At the r2SCAN level, an O vacancy near the interface of monoclinic HfO2(001) on amorphous SiO2 (6.2 Å into the amorphous SiO2 from interface 1) (remark: one site in one model; a metastable level in HSE06; the same calculation in HSE06 missed its lab check) shows an Et − EV (+1/0, m-HfO2) of 0.51 eV.

According to HSE06 on r2SCAN geometries, an O atom (bonded to 4 In; 2.81 Å from the defect) at an O vacancy (charge 0; the missing O was bonded to 3 In; nearest metals In at 1.3 Å, In at 1.7 Å, In at 3.4 Å, Zn at 3.5 Å and In at 3.5 Å) in a-In-Zn-O (cation ratio In:Zn = 2:1) (remark: such values missed their lab check; a learned potential made the glass; the structure isn't a minimum in HSE06; it may ionize in a larger cell; includes a lasting rearrangement of the glass) has a ¹⁷O QCC (C_Q) of 3.15 MHz.

According to r2SCAN+rVV10, the reaction O-H* + Ti(NMe2)4 → O-Ti(NMe2)3* + HNMe2 (first ligand exchange) on hydroxylated m-ZrO2(001) slab carrying 7.5 bridging OH groups per square nanometre (in-plane supercell area of 1.07 nm²) (remark: this method missed its lab check on barriers; no saddle was found; the barrier from the intact adsorbed state is unknown) has an activation barrier from the start of the path of 0.00 eV.

According to HSE06, the H_i-H_i complex in β-Si3N4 [P6_3/m] (spin state with total moment 1 μB for defect charge -1 and 0 μB for defect charge -2, metastable form of the defect at charge -2) (remark: one charge is never the lowest (negative U); the pair isn't bound at some charges; such values missed their lab check) has an E(q = -1, Req of q = -2) − E(q = -1, Req of q = -1) of 2.02 eV, a Huang-Rhys parameter for charge state -1, from the relaxed geometry of charge state -2 of 41, an effective harmonic phonon energy of the q = -1 potential energy curve in the -1/-2 configuration coordinate diagram of 46 meV, an effective harmonic phonon energy of the q = -2 potential energy curve in the -1/-2 configuration coordinate diagram of 53 meV and a spectral width of the emission at T = 0 K (h⁺ capture, initial q = -2) of 0.80 eV.

According to r2SCAN, a single absorbed water molecule (intact H₂O or 2 OH) in bulk amorphous In-Ga oxide, In:Ga = 1:5 (at a site beside a void where it rests at charge 0 as two hydroxyls, with O bonded to Ga at 1.94 Å, In at 2.18 Å, In at 2.62 Å, and O bonded to Ga at 2.06 Å, In at 2.15 Å, Fermi level at the conduction band minimum, against water vapour) (remark: a learned potential made the glass; not checked against measurements, and a related check on crystals missed; without dispersion; one site in one model; includes a lasting rearrangement of the glass) has a defect formation energy, q = 0 of -0.79 eV.

According to RPBE on r2SCAN geometries, Nb on Ru's site in amorphous Ru50Ta50 (mean over sites) (remark: not checked against measurements; a learned potential made the glass; only 1 site gave a value; sites were chosen for an easy hop of the host's atom) has a dopant–vacancy pair binding energy, adjacent Ru vacancy, positive if attractive of -0.04 eV.

At the r2SCAN level, In on Si's site in Ni3Si [Pm-3m] shows a net Bader charge of indium of 0.58 e, a local magnetic moment on In of 0.02 Bohr magnetons, a relaxation volume ΔV_rel of 8.8 Å3 and a minimum In-Ni distance of 2.55 Å.

At the PBEsol level, Cu randomly substituted for Rh in Rh [Fm-3m] (defect-to-lattice-site ratio 12.0:100) shows a density of 12.3 g/cm^3 and a volume change relative to the perfect crystal with the same number of lattice sites (uncertainty at least 0.5 percentage points) of -1.4 %.

At the level of a mean-field microkinetic model on r2SCAN+rVV10//rev-vdW-DF2 (worse than guessing on published processes), thermal ALD of Ru on Ru(0001) from Ru(hfac)2(CO)2, then AlH3(N(CH3)3) (doses: 10 Pa for 2 s then 100 Pa for 10 s, with 5 s purges, hfac: hexafluoroacetylacetonate) (remark: this model missed its lab check; the model has no sink for the precursor's carbon, so any that stays limits growth; the cycles deposit an excess of the co-reactant's metal, off the film's composition, with solid AlN favoured; the co-reactant alone keeps depositing its own metal) shows a net Ru GPC at 400 °C of 0.28 atoms/nm².

According to r2SCAN+rVV10, the reaction Hf* + 4 F* + 3 Hdmae(g) → Hf vacancy + HfF(dmae)3(g) + 3 HF(g) (dmae = 2-dimethylaminoethoxide) at a top Hf atom (originally bonded to 6 F) on (100) HfF4 (surface area of 1.52 nm² per cell) (remark: this method missed its lab check on which materials etch) has an overall reaction energy, normalised to the number of atoms removed of 3.48 eV.

At the r2SCAN+rVV10 level, the etch step SF6(g) → 2 F (each on 1 Ni) + SF4 (on 1 Ni), where the SF4 is held only through its F, with no bond from its S to the surface (SF6 breaking its S-F bond) on clean NiO(100) (surface area of 1.38 nm² per cell) (remark: a structure isn't fully relaxed; no Hubbard U) shows a F-S separation at the saddle point (bond broken in the reaction) of 1.81 Å and a lower bound for the TS imaginary mode (magnitude) of 387 cm-1.

At the r2SCAN+rVV10 level, (Zn, Si) co-doped layered hexagonal GaN with 16.7% Zn and 16.7% Si on the cation sites, layers held flat (in-plane cell vectors of the wurtzite phase's (0001) plane scaled by -2% biaxial strain, one special quasi-random Ga32Zn8Si8N48 cell) shows a volume/cation of 22.11 Å3, a ratio of the c to the a lattice parameter of 1.738 and a mean in-plane stress (tensile positive) of -22.7 GPa.

According to HISS, a Si vacancy near the interface of Si2N2O on Si(001) (5.0 Å into the Si from interface 2, at a site bonded to 4 Si) (remark: one site in one model; one charge is only metastable; a nearby site is lower; a lower state of another sort isn't counted; the carrier is trapped on other atoms nearby; the same calculation in HSE06 missed its lab check) has a -1/-2 CTL with respect to the VBM of Si of 1.73 eV.

At the optB88-vdW//rev-vdW-DF2 level, the formation of cyclo[C(CH3)CH(SiI)CHCHCH]* and I* from cyclo[C(CH3)CH(SiI2)CHCHCH]* on the Sc/Si-terminated ScSi(010) slab (bulk axes c < a < b) (remark: the same calculation in rev-vdW-DF2 missed its lab check) shows a forward barrier Ea,fwd, referenced to the adsorbed reactant of 0.13 eV.

At the LDA level, NaCl-type GaN with 8.33% Be and 8.33% Hf substitution on the cation sublattice (relaxed lattice parameters and positions (zero stress), one Ga40Be4Hf4N48 SQS, no configurational averaging) (remark: the same calculation in r2SCAN+rVV10 missed its lab check) shows a ΔE relative to wurtzite of 686.4 meV per formula unit.

According to ωB97M-V/SMD//B3LYP-D4 with 12 explicit outer waters and a learned potential's vibrations, the aqueous conversion of [RuO2(C3H3O4)(OH)(H2O)] (trigonal bipyramidal, triplet, ligand bound by 1 carboxyl O, protonated at carboxyl O) to [RuO2(C3H3O4)(OH)(H2O)] (trigonal bipyramidal, singlet, ligand bound by 1 carboxyl O, protonated at carboxyl O) (ligand, in any protonation state: malonate) (remark: not checked against measurements; unsure by about 10 kJ/mol) has a standard Gibbs energy change at 25 °C of 4.0 kJ/mol.